Simulation summary

- amorphous MoO<sub>3</sub> slab model of molybdenum native oxide with 4.1 OH/nm² compared to an amorphous SiO<sub>2</sub> slab with 4.1 OH/nm², initial uptake of HfCl4 with no inhibitor, 10 Pa precursor partial pressure: transition-state theory on HSE06-D3(BJ)//r2SCAN+rVV10 (no better than guessing on published processes) (remark: r2SCAN+rVV10 missed its lab check on sticking probabilities; first steps on ideal surfaces, not a film's selectivity; one patch of a glass that a learned potential made; the slab has a lower form; this approach missed its lab check on selectivity) log10 of the uptake rate on oxidised Mo over that on SiO2 (150 °C) -0.2, log10 of the uptake rate on oxidised Mo over that on SiO2 (250 °C) -0.4, log10 of the uptake rate on oxidised Mo over that on SiO2 (350 °C) -0.7